With PBEsol + Kubo-Greenwood, we obtain for randomly distributed N interstitials in Al3Sc (#221) (mean over directions with stationary atoms, 2.9 defects for every 100 sites of the host lattice) (remark: not checked against measurements; over 15% unsure, as the sampled cells differ) a ρ_res of 42.8 micro-ohm cm and a residual electrical resistivity normalized by defect concentration of 15 μΩ cm per % of sites.